monoclinic HfO2 [P21/c], Os on Hf's site, charge +1, spin 3/2, about C1 symmetry, nucleus: Hf with 7 O at 2.04 to 2.21 Å, 3.19 Å from the atom with the most spin
functional: r2SCAN on HSE06 geometries
remark: hardly checked against measurements for such a metal; the isotropic part lacks core polarization
A_iso(¹⁷⁷Hf): 10.5 MHz
axial part (A∥ − A_iso)/2 of the ¹⁷⁷Hf hyperfine tensor: 0.68 MHz